First-principles data

* CsLiCrO4 in F-43m: HSE06 with independent particles, at long wavelengths HSE06 independent-particle birefringence in the long-wavelength limit 0.000, n(0) (HSE06, IPA) 1.76
* Li₃VSe₄ in No. 215: HSE06 with independent particles, at long wavelengths HSE06 independent-particle birefringence in the long-wavelength limit 0.000, n(0) (HSE06, IPA) 2.13
* Ba₂AmHfO₆ in No. 123: HSE06 with independent particles, at long wavelengths HSE06 independent-particle birefringence in the long-wavelength limit 0.053, n(0) (HSE06, IPA) 2.03
* Sr₅Sb₂O₂ in No. 46: HSE06 with independent particles, at long wavelengths HSE06 independent-particle birefringence in the long-wavelength limit 0.041, n(0) (HSE06, IPA) 2.46
* Li2Fe3F8 in P-1: HSE06 with independent particles, at long wavelengths HSE06 independent-particle birefringence in the long-wavelength limit 0.010, n(0) (HSE06, IPA) 1.47
* tristrontium aluminate (Sr₃Al₂O₆) in No. 8: HSE06 with independent particles, at long wavelengths HSE06 independent-particle birefringence in the long-wavelength limit 0.029, n(0) (HSE06, IPA) 1.63; vs experimental value: Sr3Al2O6 (phase not stated): refractive index 1.728 (at 589 nm)
* Ag₂SnTeSe₂ in No. 36: HSE06 with independent particles, at long wavelengths HSE06 independent-particle birefringence in the long-wavelength limit 0.056, n(0) (HSE06, IPA) 2.84
* MnSiO3 in C2/c: HSE06 with independent particles, at long wavelengths HSE06 independent-particle birefringence in the long-wavelength limit 0.026, n(0) (HSE06, IPA) 1.69; vs experimental value: MnSiO3 (rhodonite, P-1): size of the birefringence 0.013 (single crystal, at 589 nm), refractive index 1.733 (at 589 nm)
* Cs₃MoF₆ in No. 225: HSE06 with independent particles, at long wavelengths HSE06 independent-particle birefringence in the long-wavelength limit 0.000, n(0) (HSE06, IPA) 1.51
* CsGdSe₄ in No. 125: HSE06 with independent particles, at long wavelengths HSE06 independent-particle birefringence in the long-wavelength limit 0.436, n(0) (HSE06, IPA) 2.49
* MgGa₂SnN₄ in No. 121: HSE06 with independent particles, at long wavelengths HSE06 independent-particle birefringence in the long-wavelength limit 0.010, n(0) (HSE06, IPA) 2.23
* SrSnTeO6 in P312: HSE06 with independent particles, at long wavelengths HSE06 independent-particle birefringence in the long-wavelength limit 0.046, n(0) (HSE06, IPA) 1.76
* KGdS₂ in No. 166: HSE06 with independent particles, at long wavelengths HSE06 independent-particle birefringence in the long-wavelength limit 0.104, n(0) (HSE06, IPA) 2.13
* Ag₂SnTe₂Se in No. 36: HSE06 with independent particles, at long wavelengths HSE06 independent-particle birefringence in the long-wavelength limit 0.083, n(0) (HSE06, IPA) 3.05